Q: What does PBEsol on HSE06 geometries give for Al on B's site next to B on N's site in h-BN (P63/mmc) (at the measured lattice, charge +3, spin 1/2, about Cs symmetry, nucleus: B with 2 N at 1.40 to 1.43 Å, 3.01 Å from the atom with the most spin, mean of 2 alike)?
A: The ¹¹B isotropic HFCC is -1.95 MHz, the ¹¹B anisotropic hyperfine constant b (A∥ = a + 2b) is 2.30 MHz, the C<sub>Q</sub>(¹¹B) is -3.28 MHz and the site spin magnetisation (Voronoi-cell integration) is 0.053 electrons.